r²SCAN predicts that hexagonal palladium silicide ((0001) plane strained biaxially by -3%) has an electronic density of states near the Fermi level (within about 0.2 eV) of 0.226 states/eV per atom, an E(ε) − E(0) of 14.12 meV per atom and a mean in-plane normal stress in the tension-positive convention of -5.785 GPa. GGA-PBEsol predicts that LaRuSi [P4/nmm] has an electronic density of states near the Fermi level (within about 0.2 eV) of 0.723 states/eV per atom. GGA-PBE gives CuCd4As3 [P-6m2] (at 1 GPa) an electronic density of states near the Fermi level (within about 0.2 eV) of 0.329 states/eV per atom. GGA-PBEsol predicts that trigonal Al2Pd3Ti [P-3m1] has an electronic density of states near the Fermi level (within about 0.2 eV) of 0.380 states/eV per atom.